DFT results

We ran LAK on r²SCAN geometries on an In atom (neighbours O at 2.17, 2.18, 2.19, 2.21 and 2.31 Å; nearest metal Ga at 2.91 Å; 2.02 Å from the defect) at an O vacancy holding one H (charge 0; as H on metal; the missing O was bonded to 1 In, 1 Ga and 2 Zn; nearest metals Ga at 1.6 Å, In at 2.0 Å, Zn at 2.6 Å, Zn at 2.7 Å and Zn at 2.7 Å) in amorphous InGaZnO_x (In/Ga/Zn molar ratio 5/1/6) (remark: not checked against measurements; a learned potential made the glass; it may ionize in a larger cell; the isotropic part lacks core polarization; this form is never the stable one in HSE06) and found that its ¹¹⁵In Fermi contact hyperfine coupling is 1608 MHz, its ¹¹⁵In hyperfine interaction along the principal axis of weakest coupling is 1550 MHz, its second-strongest principal hyperfine coupling to the indium-115 nucleus is 1550 MHz and its strongest principal hyperfine coupling to the indium-115 nucleus is 1725 MHz.
When an In atom (neighbours O at 2.12, 2.16, 2.24 and 2.42 Å; nearest metal Zn at 3.14 Å; 2.63 Å from the defect) with the most spin in its sphere at an O vacancy holding one H (charge 0; as H on metal; the missing O was bonded to 1 In, 1 Ga and 1 Zn; nearest metals Ga at 1.7 Å, Zn at 2.2 Å, In at 2.6 Å, Zn at 3.1 Å and Zn at 3.5 Å) in a-InGaZnO4 (low density, 5.53 g/cc) is calculated with LAK on r²SCAN geometries (remark: not checked against measurements; a learned potential made the glass; the isotropic part lacks core polarization; this form is never the stable one in HSE06), the ¹¹⁵In Fermi contact hyperfine coupling is 6772 MHz, the ¹¹⁵In hyperfine interaction along the principal axis of weakest coupling is 6674 MHz, the second-strongest principal hyperfine coupling to the indium-115 nucleus is 6684 MHz and the strongest principal hyperfine coupling to the indium-115 nucleus is 6957 MHz.